Relaxed structures from a DFT study of interstitial H near the interface of amorphous SiO2 on β-Ga2O3(-201)

They can include metastable forms and reference structures, such as a clean host or a free molecule. Learned potentials proposed many of the starting structures, and made any amorphous part.

A periodic cell (Ga60HO156Si33, net moment 1 μB), relaxed in r2SCAN:
250
Lattice="10.5862 0 0 0.3246 10.5813 0 0 0 27.0751" pbc="T T T"
Ga 7.962 0.793 0.298
Ga 4.094 6.842 0.276
Ga 10.259 2.928 0.619
Ga 1.774 4.768 0.686
O 7.923 9.443 0.69
O 9.763 1.134 0.766
O 3.524 5.176 0.837
O 5.827 7.178 0.874
O 8.992 6.602 1.04
O 1.417 3.041 1.122
O 2.047 0.339 1.203
O 10.716 8.906 1.227
O 3.018 8.031 1.327
O 6.911 1.681 1.419
O 6.295 4.471 1.446
Ga 6.264 8.835 1.418
O 4.098 2.395 1.48
O 5.097 10.165 1.504
O 9.063 3.895 1.562
O 0.83 5.99 1.668
Ga 0.131 0.088 2.25
Ga 4.554 4.101 2.223
Ga 7.445 3.268 2.346
Ga 6.589 6.094 2.303
Ga 9.084 8.383 2.306
Ga 5.283 1.242 2.377
Ga 2.458 2.115 2.422
Ga 1.524 7.525 2.439
Ga 3.498 9.635 2.422
Ga 9.713 5.453 2.558
O 7.243 8.046 2.908
O 9.461 10.058 3.159
O 0.772 1.518 3.296
O 1.696 9.304 3.31
O 2.985 3.686 3.408
O 7.957 5.325 3.444
O 5.096 5.686 3.376
O 10.078 7.255 3.448
O 3.474 0.755 3.466
O 5.78 2.886 3.468
O 6.361 0.095 3.605
O 8.542 2.271 3.639
O 4.589 8.524 3.612
O 0.153 4.367 3.733
O 2.361 6.52 3.78
Ga 8.026 0.602 4.175
Ga 10.233 2.675 4.223
Ga 1.859 4.816 4.269
Ga 4.081 6.876 4.285
Ga 6.214 9.054 4.3
Ga 1.538 9.419 5.229
Ga 3.403 0.94 5.323
Ga 5.584 3.087 5.286
Ga 7.764 5.233 5.304
Ga 9.941 7.311 5.328
O 3.226 9.824 5.827
O 5.095 1.403 5.872
O 7.283 3.552 5.862
O 9.46 5.634 5.899
O 1.043 7.762 5.858
O 0.041 0.041 5.994
O 7.881 0.717 6.047
O 6.569 6.43 6.016
O 8.714 8.515 5.983
O 2.245 2.15 6.081
O 10.087 2.812 6.085
O 4.425 4.266 6.084
O 1.675 4.919 6.119
O 3.852 7.038 6.116
O 6.005 9.176 6.107
Ga 9.383 10.043 7.041
Ga 6.087 0.367 7.145
Ga 0.691 1.558 7.092
Ga 8.296 2.462 7.084
Ga 2.889 3.67 7.137
Ga 10.502 4.542 7.131
Ga 5.049 5.795 7.118
Ga 2.082 6.668 7.106
Ga 7.194 7.926 7.12
Ga 4.226 8.805 7.139
O 9.495 1.213 8.087
O 3.276 5.418 8.132
O 0.533 6.082 8.142
O 5.446 7.55 8.107
O 2.681 8.203 8.125
O 7.614 9.68 8.089
O 4.846 10.361 8.13
O 6.774 1.879 8.181
O 1.102 3.313 8.17
O 8.948 3.941 8.189
O 10.408 8.951 8.246
O 1.701 0.486 8.32
O 6.098 4.72 8.324
O 8.246 6.813 8.295
O 3.919 2.613 8.384
Ga 9.934 7.282 8.843
Ga 7.774 5.147 8.925
Ga 1.506 9.395 8.869
Ga 3.371 0.948 8.991
Ga 5.595 3.067 8.984
Ga 9.338 1.353 9.932
Ga 0.947 3.428 10.048
Ga 3.123 5.53 9.988
Ga 5.265 7.676 9.971
Ga 7.423 9.829 9.961
O 6.99 8.098 10.416
O 9.148 10.256 10.416
O 4.818 5.972 10.483
O 0.406 1.773 10.593
O 2.628 3.882 10.627
O 9.813 7.315 10.696
O 4.18 8.928 10.691
O 1.311 9.431 10.704
O 5.968 0.374 10.829
O 3.141 1.152 10.803
O 5.605 3.243 10.841
O 7.653 5.205 10.799
O 2.021 6.778 10.767
O 10.351 4.581 10.94
O 8.308 2.295 11.277
Ga 7.975 7.046 11.619
Ga 10.215 9.18 11.616
Ga 0.49 6.185 11.697
Ga 2.688 8.376 11.748
Ga 5.737 4.929 11.816
Ga 1.483 0.702 11.915
Ga 6.417 1.845 11.989
Ga 3.543 2.804 12.022
Ga 8.767 4.142 11.999
Ga 4.66 10.456 11.966
O 8.646 8.655 12.48
O 6.367 6.482 12.642
O 10.379 0.168 12.662
O 2.935 10.006 12.703
O 4.756 1.591 12.804
O 0.695 7.861 12.834
Ga 9.121 1.412 12.928
O 1.927 2.308 12.942
O 4.199 4.423 12.855
O 1.416 5.16 13.022
O 8.968 5.957 12.96
O 3.648 7.291 13.006
O 6.976 3.698 13.178
O 5.695 9.383 13.197
O 7.476 0.755 13.361
O 9.681 3.106 13.363
Ga 3.092 5.691 13.592
Ga 7.475 9.521 13.554
Ga 0.841 3.54 13.744
Ga 5.379 7.644 13.721
Si 8.408 6.584 14.433
Si 0.556 7.884 14.466
O 7.378 7.857 14.546
Si 6.986 3.876 14.832
O 0.872 9.382 14.943
O 1.665 6.863 15.065
O 9.775 7.231 15.058
O 7.792 5.262 15.179
O 4.816 7.24 15.405
O 7.658 2.561 15.526
O 5.496 3.973 15.502
O 0.739 4.189 15.46
O 9.241 0.38 15.617
O 3.14 5.155 15.66
Si 1.504 5.498 15.954
Si 0.478 10.443 16.085
O 1.126 1.157 16.273
Si 8.093 1.267 16.381
O 3.233 2.779 16.415
Si 4.174 4.087 16.401
Si 4.836 8.037 16.763
O 3.89 9.38 16.843
O 6.834 0.364 16.878
O 6.36 8.489 17.156
Si 2.095 2.015 17.276
O 0.95 5.947 17.38
O 0.519 9.563 17.432
O 8.893 1.71 17.709
O 4.477 4.562 17.929
O 4.231 7.139 17.992
Si 6.733 9.812 17.994
O 2.972 1.06 18.218
O 8.087 4.142 18.178
O 1.27 2.976 18.296
Si 3.793 10.124 18.292
O 9.128 6.436 18.689
Si 4.859 5.9 18.797
O 6.461 6.125 18.801
Si 10.749 6.282 18.753
O 5.349 10.165 18.824
Si 8.436 2.723 18.858
Si 0.997 9.214 18.935
O 7.986 9.552 19.002
Si 7.89 5.468 19.09
O 2.586 9.436 19.155
O 0.734 7.67 19.303
O 7.064 2.199 19.559
Si 0.606 3.456 19.705
O 0.514 5.068 19.745
O 10.555 10.115 19.828
O 9.703 2.831 19.854
Si 9.005 9.807 20.243
O 4.298 5.879 20.317
O 7.896 4.987 20.639
O 1.422 3.054 21.018
O 8.114 0.454 21.107
Si 6.951 1.556 21.052
O 5.505 0.879 21.302
O 9.103 8.552 21.271
O 3.335 10.278 21.714
Si 4.395 5.582 21.922
Si 7.307 4.353 22.013
O 7.344 2.734 22.082
Si 4.143 0.818 22.17
O 3.545 2.298 22.175
O 5.739 4.714 22.162
Si 2.335 3.339 22.314
O 3.031 4.797 22.334
O 0.903 8.785 22.495
Si 9.844 8.646 22.715
Si 2.184 9.764 22.799
O 4.531 6.878 22.892
O 8.279 4.911 23.172
O 1.224 0.571 23.302
O 9.341 7.342 23.536
O 9.315 10.002 23.456
O 4.532 0.511 23.71
O 1.439 3.099 23.672
O 3.073 9.147 23.998
Si 8.289 6.227 24.111
O 6.753 6.654 24.224
Si 0.962 1.72 24.383
Si 5.233 7.176 24.355
O 5.541 8.759 24.64
Si 4.394 9.868 24.64
O 9.982 1.53 24.785
Si 9 0.213 24.857
O 4.295 6.659 25.549
O 7.665 0.745 25.576
O 8.732 5.854 25.604
O 1.765 1.505 25.787
O 9.751 9.571 25.896
O 4.058 10.409 26.128
O 1.68 9.51 26.23
O 0.289 7.226 26.288
Si 2.251 0.21 26.652
O 10.72 4.644 26.687
Si 0.341 8.784 26.664
Si 9.822 6.057 26.761
H 8.144 9.045 26.902

A periodic cell (Ga60HO156Si33, charge -1), relaxed in r2SCAN:
250
Lattice="10.5862 0 0 0.3246 10.5813 0 0 0 27.0751" pbc="T T T"
Ga 4.096 6.848 0.3
Ga 8.024 0.602 0.403
Ga 1.765 4.754 0.649
Ga 10.284 2.868 0.655
O 3.526 5.154 0.8
O 9.804 1.081 0.852
O 5.837 7.171 0.9
O 9.043 6.476 1.043
O 8.028 9.449 0.991
O 1.455 3.01 1.11
O 2.053 0.306 1.25
O 10.773 8.833 1.306
O 6.946 1.652 1.417
Ga 6.373 8.833 1.357
O 4.129 2.374 1.492
O 6.295 4.472 1.474
O 3.107 7.952 1.479
O 5.135 10.111 1.548
O 9.091 3.803 1.629
O 0.89 5.882 1.785
Ga 4.547 4.092 2.207
Ga 9.081 8.441 2.249
Ga 0.188 0.026 2.269
Ga 7.445 3.237 2.338
Ga 6.577 6.101 2.343
Ga 5.329 1.208 2.352
Ga 2.476 2.082 2.401
Ga 1.47 7.543 2.377
Ga 3.53 9.603 2.442
Ga 9.706 5.424 2.535
O 7.208 7.967 2.993
O 0.793 1.504 3.321
O 9.559 10.025 3.305
O 2.974 3.684 3.4
O 5.059 5.681 3.389
O 10.018 7.243 3.434
O 1.731 9.302 3.358
O 3.496 0.747 3.478
O 5.788 2.866 3.475
O 7.942 5.274 3.459
O 6.374 0.089 3.666
O 8.519 2.26 3.705
O 4.549 8.555 3.727
O 10.689 4.367 3.799
O 2.286 6.573 3.835
Ga 8.055 0.569 4.179
Ga 10.232 2.651 4.204
Ga 1.827 4.835 4.205
Ga 4.024 6.883 4.254
Ga 6.224 9.022 4.275
Ga 1.543 9.403 5.229
Ga 3.417 0.921 5.313
Ga 5.601 3.061 5.276
Ga 7.78 5.205 5.297
Ga 9.935 7.302 5.283
O 5.094 1.397 5.906
O 7.28 3.544 5.903
O 9.451 5.646 5.936
O 1.009 7.771 5.902
O 3.209 9.834 5.883
O 0.06 0.02 6.035
O 6.59 6.4 6.035
O 8.728 8.493 6.013
O 7.893 0.695 6.071
O 2.263 2.126 6.097
O 10.095 2.79 6.092
O 4.447 4.238 6.094
O 1.683 4.904 6.101
O 3.854 7.018 6.116
O 6.026 9.152 6.104
Ga 9.397 10.02 7.042
Ga 6.107 0.342 7.129
Ga 0.705 1.543 7.089
Ga 8.311 2.439 7.078
Ga 2.897 3.659 7.11
Ga 10.517 4.527 7.103
Ga 5.058 5.777 7.096
Ga 2.086 6.65 7.079
Ga 7.206 7.906 7.112
Ga 4.239 8.784 7.12
O 9.505 1.201 8.099
O 3.28 5.4 8.123
O 5.452 7.535 8.104
O 2.693 8.178 8.132
O 7.621 9.662 8.099
O 4.866 10.336 8.14
O 6.788 1.857 8.198
O 1.109 3.301 8.166
O 8.963 3.923 8.198
O 0.549 6.056 8.152
O 1.701 0.481 8.347
O 6.095 4.715 8.34
O 8.244 6.809 8.324
O 10.405 8.946 8.282
O 3.917 2.607 8.393
Ga 9.947 7.26 8.828
Ga 7.782 5.129 8.909
Ga 1.519 9.376 8.858
Ga 3.384 0.933 8.976
Ga 5.601 3.051 8.967
Ga 9.34 1.344 9.928
Ga 0.948 3.424 10.031
Ga 3.121 5.525 9.967
Ga 5.263 7.673 9.956
Ga 7.418 9.825 9.953
O 6.979 8.102 10.433
O 9.135 10.26 10.436
O 4.809 5.974 10.485
O 0.4 1.778 10.602
O 2.621 3.885 10.628
O 9.817 7.305 10.691
O 4.181 8.921 10.691
O 1.315 9.425 10.7
O 5.969 0.368 10.834
O 3.146 1.145 10.796
O 5.603 3.235 10.833
O 7.654 5.194 10.792
O 2.025 6.77 10.767
O 10.356 4.573 10.941
O 8.308 2.293 11.271
Ga 7.98 7.036 11.605
Ga 10.218 9.171 11.605
Ga 0.494 6.179 11.691
Ga 2.689 8.37 11.743
Ga 5.737 4.924 11.797
Ga 1.485 0.696 11.902
Ga 6.414 1.845 11.986
Ga 3.544 2.797 12.006
Ga 8.769 4.136 11.99
Ga 4.66 10.452 11.958
O 8.656 8.64 12.482
O 6.37 6.469 12.64
O 10.382 0.162 12.655
O 2.936 10.002 12.699
O 4.755 1.587 12.801
O 4.203 4.413 12.846
O 0.697 7.856 12.832
Ga 9.123 1.406 12.913
O 1.93 2.304 12.938
O 1.416 5.161 13.025
O 8.966 5.945 12.954
O 3.647 7.285 13.005
O 6.969 3.683 13.177
O 5.694 9.378 13.192
O 7.48 0.747 13.355
O 9.682 3.099 13.356
Ga 7.475 9.514 13.538
Ga 3.098 5.68 13.582
Ga 0.841 3.536 13.736
Ga 5.381 7.636 13.713
Si 8.399 6.577 14.422
Si 0.548 7.888 14.463
O 7.371 7.852 14.536
Si 6.973 3.868 14.83
O 0.855 9.393 14.933
O 9.766 7.228 15.047
O 1.654 6.874 15.074
O 7.776 5.258 15.169
O 4.809 7.24 15.396
O 7.653 2.559 15.525
O 5.481 3.958 15.505
O 0.729 4.193 15.451
O 9.237 0.385 15.639
O 3.134 5.154 15.64
Si 1.497 5.5 15.948
Si 0.472 10.437 16.098
O 1.116 1.15 16.318
Si 8.077 1.268 16.392
O 3.197 2.8 16.447
Si 4.16 4.092 16.407
Si 4.83 8.042 16.752
O 3.891 9.391 16.833
O 6.809 0.364 16.86
O 6.356 8.489 17.136
Si 2.084 2.013 17.323
O 0.955 5.93 17.383
O 0.52 9.52 17.418
O 8.846 1.708 17.735
O 4.466 4.582 17.926
O 4.219 7.152 17.982
Si 6.729 9.807 17.982
O 2.996 1.06 18.231
O 8.066 4.151 18.158
Si 3.797 10.118 18.294
O 1.262 2.946 18.369
O 9.123 6.437 18.662
Si 4.851 5.92 18.799
O 6.454 6.146 18.779
Si 10.743 6.275 18.752
O 5.352 10.146 18.826
Si 8.388 2.74 18.872
Si 0.994 9.2 18.932
O 7.993 9.551 18.968
Si 7.879 5.48 19.072
O 2.583 9.428 19.141
O 0.735 7.658 19.303
O 6.998 2.253 19.568
O 0.493 5.067 19.749
Si 0.569 3.454 19.762
O 10.555 10.119 19.798
O 9.657 2.846 19.863
Si 9 9.83 20.22
O 4.295 5.91 20.316
O 7.882 4.997 20.613
O 8.129 0.518 21.024
Si 6.933 1.583 21.062
O 1.325 3.091 21.118
O 9.067 8.593 21.259
O 5.522 0.853 21.353
O 3.321 10.282 21.716
Si 4.389 5.606 21.928
O 3.549 2.324 22.044
Si 7.302 4.386 22.008
O 7.339 2.766 22.083
O 5.733 4.737 22.145
Si 4.118 0.834 22.171
Si 2.346 3.346 22.347
O 3.031 4.811 22.324
O 0.838 8.862 22.476
Si 9.779 8.741 22.727
Si 2.121 9.83 22.795
O 4.524 6.893 22.9
O 8.264 4.993 23.139
O 1.17 0.67 23.196
O 9.181 10.096 23.398
O 9.307 7.425 23.542
O 4.42 0.603 23.742
O 1.587 3.098 23.774
O 2.968 9.238 24.03
Si 8.287 6.287 24.12
O 6.747 6.701 24.268
Si 0.925 1.73 24.382
Si 5.227 7.23 24.362
O 5.483 8.829 24.54
O 9.903 1.756 24.596
Si 4.322 9.92 24.653
Si 9.1 0.311 24.804
O 10.456 9.917 25.544
O 8.803 5.835 25.557
O 4.306 6.73 25.57
O 7.799 0.632 25.681
O 1.603 1.287 25.797
O 4.022 10.4 26.162
O 0.559 7.015 26.348
O 1.816 9.158 26.524
H 9.328 8.309 26.563
Si 10.797 8.65 26.585
Si 2.163 0.014 26.686
O 10.694 4.551 26.72
Si 9.878 6.04 26.731

A periodic cell (Ga60HO156Si33, net moment 1 μB), relaxed in r2SCAN:
250
Lattice="10.5862 0 0 0.3246 10.5813 0 0 0 27.0751" pbc="T T T"
Ga 4.117 6.841 0.421
Ga 8.041 0.623 0.46
Ga 6.295 8.995 0.595
Ga 10.307 2.882 0.693
Ga 1.787 4.765 0.716
O 9.84 1.093 0.846
O 3.545 5.154 0.846
O 5.819 7.254 0.993
O 8.043 9.441 1
O 1.475 3.026 1.135
O 8.979 6.52 1.059
O 2.089 0.335 1.235
O 10.767 8.893 1.288
O 6.979 1.713 1.428
O 3.009 8.023 1.389
O 4.16 2.394 1.502
O 6.325 4.557 1.494
O 5.17 10.123 1.515
O 9.106 3.865 1.576
O 0.847 5.988 1.677
Ga 0.177 0.056 2.335
Ga 5.369 1.206 2.341
Ga 4.613 4.102 2.258
Ga 2.521 2.102 2.438
Ga 7.47 3.317 2.362
Ga 6.617 6.199 2.4
Ga 8.946 8.472 2.369
Ga 3.586 9.598 2.424
Ga 1.445 7.565 2.465
Ga 9.716 5.463 2.554
O 7.334 7.856 3.204
O 0.817 1.531 3.326
O 9.541 10.058 3.309
O 3.016 3.687 3.424
O 5.096 5.699 3.419
O 10.092 7.289 3.421
O 1.724 9.328 3.351
O 3.514 0.741 3.468
O 5.814 2.901 3.481
O 7.986 5.218 3.466
O 6.383 0.12 3.653
O 8.566 2.285 3.671
O 0.171 4.378 3.737
O 4.54 8.55 3.7
O 2.332 6.538 3.789
Ga 8.043 0.624 4.194
Ga 10.259 2.686 4.223
Ga 6.242 9.019 4.184
Ga 1.876 4.821 4.258
Ga 4.052 6.888 4.284
Ga 1.565 9.426 5.246
Ga 3.442 0.934 5.313
Ga 5.616 3.087 5.288
Ga 7.803 5.213 5.309
Ga 9.965 7.319 5.293
O 5.116 1.416 5.895
O 7.305 3.547 5.898
O 9.492 5.649 5.904
O 1.056 7.772 5.872
O 3.235 9.846 5.87
O 0.077 0.045 6.026
O 6.608 6.395 6.043
O 8.771 8.51 6.017
O 7.913 0.719 6.07
O 2.283 2.144 6.088
O 10.12 2.816 6.093
O 4.456 4.258 6.098
O 1.703 4.917 6.118
O 3.867 7.029 6.124
O 6.047 9.16 6.051
Ga 9.417 10.039 7.047
Ga 6.125 0.346 7.11
Ga 0.728 1.561 7.094
Ga 8.323 2.456 7.095
Ga 2.919 3.667 7.131
Ga 10.532 4.546 7.121
Ga 5.078 5.789 7.112
Ga 2.107 6.67 7.102
Ga 7.221 7.927 7.08
Ga 4.27 8.799 7.109
O 9.525 1.219 8.097
O 3.296 5.413 8.133
O 0.56 6.082 8.147
O 5.473 7.55 8.095
O 2.717 8.201 8.127
O 7.638 9.674 8.082
O 4.889 10.348 8.124
O 6.804 1.864 8.196
O 1.128 3.314 8.171
O 8.977 3.948 8.192
O 1.726 0.493 8.34
O 6.113 4.72 8.341
O 8.261 6.825 8.303
O 10.434 8.962 8.272
O 3.94 2.612 8.394
Ga 9.954 7.285 8.828
Ga 7.795 5.154 8.91
Ga 1.543 9.392 8.865
Ga 3.41 0.937 8.979
Ga 5.622 3.056 8.975
Ga 9.356 1.35 9.931
Ga 7.429 9.836 9.941
Ga 0.967 3.429 10.041
Ga 3.141 5.533 9.98
Ga 5.278 7.686 9.95
O 6.996 8.111 10.424
O 9.15 10.264 10.425
O 4.83 5.986 10.485
O 0.417 1.781 10.601
O 2.641 3.89 10.631
O 9.83 7.317 10.688
O 4.194 8.931 10.686
O 1.329 9.435 10.703
O 5.981 0.378 10.826
O 3.162 1.15 10.796
O 5.617 3.244 10.837
O 7.67 5.208 10.79
O 2.039 6.778 10.769
O 10.371 4.581 10.938
O 8.322 2.301 11.268
Ga 7.991 7.047 11.604
Ga 10.229 9.18 11.604
Ga 0.504 6.189 11.688
Ga 2.704 8.379 11.743
Ga 5.752 4.933 11.801
Ga 1.499 0.701 11.905
Ga 6.427 1.85 11.984
Ga 3.559 2.804 12.01
Ga 8.783 4.146 11.987
Ga 4.673 10.46 11.958
O 8.667 8.648 12.482
O 6.386 6.479 12.642
O 10.393 0.168 12.658
O 2.949 10.009 12.701
O 4.769 1.593 12.803
O 4.215 4.423 12.849
O 0.706 7.863 12.832
Ga 9.134 1.414 12.909
O 1.943 2.31 12.936
O 1.423 5.168 13.026
O 8.978 5.954 12.953
O 3.659 7.295 13.007
O 6.978 3.696 13.173
O 5.704 9.386 13.193
O 7.49 0.757 13.351
O 9.69 3.107 13.356
Ga 7.485 9.523 13.533
Ga 3.105 5.69 13.574
Ga 0.85 3.54 13.732
Ga 5.394 7.644 13.714
Si 8.407 6.585 14.419
Si 0.555 7.887 14.461
O 7.381 7.862 14.54
Si 6.979 3.881 14.824
O 0.866 9.386 14.947
O 1.663 6.874 15.072
O 9.774 7.231 15.05
O 7.787 5.266 15.17
O 4.82 7.24 15.398
O 7.645 2.564 15.521
O 5.492 3.978 15.509
O 0.742 4.187 15.453
O 9.231 0.385 15.614
O 3.138 5.162 15.66
Si 1.499 5.502 15.945
Si 0.466 10.448 16.083
O 1.115 1.161 16.282
Si 8.079 1.271 16.373
O 3.223 2.79 16.433
Si 4.167 4.096 16.404
Si 4.827 8.043 16.75
O 3.878 9.387 16.829
O 6.824 0.368 16.88
O 6.35 8.491 17.153
Si 2.083 2.02 17.285
O 0.934 5.94 17.375
O 0.488 9.574 17.436
O 8.876 1.724 17.701
O 4.466 4.575 17.936
O 4.212 7.154 17.986
Si 6.719 9.814 17.99
O 2.962 1.061 18.223
O 8.052 4.159 18.171
O 1.258 2.97 18.319
Si 3.777 10.123 18.28
Si 10.733 6.284 18.744
O 9.11 6.441 18.691
Si 8.408 2.738 18.842
Si 4.837 5.92 18.796
O 6.438 6.148 18.821
O 5.331 10.158 18.82
Si 0.973 9.217 18.932
O 7.966 9.555 19.008
Si 7.867 5.482 19.089
O 2.565 9.435 19.142
O 0.715 7.672 19.297
O 7.034 2.212 19.54
Si 0.575 3.462 19.712
O 0.498 5.075 19.744
O 9.667 2.849 19.848
O 10.534 10.109 19.841
O 4.263 5.911 20.32
Si 8.979 9.816 20.253
O 7.867 4.996 20.639
Si 6.918 1.571 21.031
O 8.083 0.474 21.102
O 1.354 3.067 21.052
O 5.461 0.898 21.257
O 9.054 8.577 21.301
O 3.267 10.312 21.685
Si 4.351 5.584 21.914
Si 7.267 4.366 22.007
Si 4.093 0.846 22.108
O 7.29 2.749 22.07
O 3.508 2.328 22.15
O 5.697 4.731 22.161
Si 2.285 3.352 22.332
O 2.986 4.814 22.34
O 0.84 8.816 22.514
Si 9.776 8.679 22.756
Si 2.123 9.788 22.779
O 4.499 6.865 22.93
O 8.202 4.939 23.181
O 1.209 0.584 23.339
O 9.227 10.015 23.508
O 4.512 0.523 23.646
O 9.293 7.355 23.557
O 1.429 3.1 23.709
O 3.067 9.139 23.94
Si 8.275 6.227 24.153
O 6.736 6.709 24.311
Si 0.9 1.732 24.417
Si 5.187 7.098 24.388
O 5.511 8.809 24.624
Si 4.29 9.958 24.601
O 9.911 1.577 24.756
Si 8.976 0.222 24.929
H 6.079 8.915 25.514
O 8.747 5.798 25.608
O 4.289 6.753 25.638
O 7.667 0.695 25.718
O 1.672 1.461 25.826
O 9.897 9.645 25.904
O 4.039 10.478 26.089
O 0.252 7.221 26.315
O 1.771 9.409 26.301
Si 2.22 0.189 26.696
O 0.158 4.619 26.706
Si 0.363 8.769 26.725
Si 9.818 6.022 26.795
